DFT results

interstitial N at the coincidence interface of Si-terminated CoSi2(111) with two sheets of graphene, one solute atom in 1.10 nm², cells matched 3:7 at the surfaces, in-plane twist 10.9°, graphene strains 0.1% and 0.1% | r2SCAN+rVV10 (remark: not checked against measurements; an idealized interface, with no sites tried inside the graphene) | free-surface segregation energy from its most stable form, which pushes one Co off its site into an interstice, in bulk CoSi2 (negative if bound) (solute on the CoSi2 fracture surface) -1.20 eV